[r2SCAN] MgInAlO4 [No. 160]: average electron effective mass = 0.33 m_e